Computed values

| formula | symmetry | theory | remark | result |
|---|---|---|---|---|
| CrRhAu | P4/nmm | PBEsol+DMFT | not the ground state | largest long-lived d-shell local moment in the paramagnetic state 1.903 μ_B; maximum instantaneous local moment of a d shell 2.752 μ_B; ratio of the quasiparticle effective mass to the band mass 2.857 |
| CdO | Fm-3m | revTPSS | - | density of electronic states g(E) within roughly 0.2 eV on either side of the Fermi level 0.255 states/eV per atom; average v_F 2.273 10⁵ m/s |